Cs2Mo3O10 [C2/c, monoclinic] was studied in r2SCAN, where its shear modulus μ equals 8 GPa and its elastic modulus equals 22 GPa.
Within r2SCAN, Mg3Pt4Ga [I4/mmm, tetragonal] is found to have a shear modulus μ of 75 GPa and an elastic modulus of 194 GPa.
CdSnAsP [I212121, orthorhombic] was studied in r²SCAN+rVV10, where its shear modulus μ equals 28 GPa and its elastic modulus equals 73 GPa.
HgGaSbTe [R3m, rhombohedral] was studied in r2SCAN, where its shear modulus μ equals 23 GPa and its elastic modulus equals 58 GPa.
Within r²SCAN+U, Co2As2O5 [Pccn, orthorhombic] is found to have a shear modulus μ of 42 GPa and an elastic modulus of 109 GPa.
Li3W4O4(PO4)5 [Cc, monoclinic] was studied in r²SCAN+U, where its shear modulus μ equals 39 GPa and its elastic modulus equals 98 GPa.
Within r²SCAN+U, Sr3Fe2(SeO3)6 [R-3c] is found to have a shear modulus μ of 28 GPa and an elastic modulus of 71 GPa.
Within r2SCAN, TaNb2W2 [Cmcm, orthorhombic] is found to have a shear modulus μ of 57 GPa and an elastic modulus of 158 GPa.